V2AuC in R3m, no. 160
functional: PBEsol
K_0: 212 GPa

Ca2PtCu3 in R-3m
functional: PBEsol
remark: without LO-TO splitting
highest Γ-point phonon frequency: 228 1/cm

Na2NiZnO4 in P2/m, +2.4% uniaxial strain along [100], other dimensions held
functional: PET-MAD-S 1.6 (machine-learned potential)
min. optical phonon freq. at Γ (imag. as negative): 124.1 1/cm

ZrTa5Pt2 in P-4m2, no. 115
functional: WC
electronic DOS in a window of about ±0.2 eV centered on the Fermi energy: 0.735 states/eV per atom

LaIr2Al3 in P6/mmm, no. 191
functional: HSE06
calculated band gap: 0.00 eV

K2Li2ThO4 in C2/m, no. 12, -2.25% biaxial strain parallel to (001), zero out-of-plane strain
functional: M08-SO
calculated E_g^dir: 6.840 eV

TiGeO4 in P-421m, no. 113
functional: HSE06
calculated E_g^dir: 3.263 eV

Sb2AsS2 in C2/m, no. 12, 3 GPa
functional: HSE06+D3(BJ)
remark: doubtful: the gap is so narrow that the bands may be crossed or inverted
calculated band gap: 0.14 eV